## Ta3Co3Rh2 (space group Amm2, No. 38)
r2SCAN+rVV10 results
formation energy from the elements: -0.22 eV/atom

## Ag2LiSbTe4 (space group I-42m, No. 121)
DFT-HSE06 results
formation energy from the elements: -0.29 eV/atom

## MgScRhSn (space group F-43m, No. 216)
PET-OMAD-S (machine-learned potential) results
formation energy from the elements: -0.54 eV/atom

## ScMnPt2 (space group I4/mmm, No. 139)
SevenNet-l3i5 (machine-learned potential) results
formation energy from the elements: -0.87 eV/atom

## TaMo2 (space group Cmcm, No. 63)
DFT-HSE06 results
formation energy from the elements: -0.19 eV/atom

## Nb3IrRu2 (space group P4/mmm, No. 123)
DFT-PBEsol results
formation energy from the elements: -0.27 eV/atom

## Y2Cu2Te (space group P-6m2)
DFT-r2SCAN results
formation energy from the elements: -0.80 eV/atom

## HfTaNbAu (space group I4/mmm, No. 139)
DFT-HSE06 results
formation energy from the elements: -0.17 eV/atom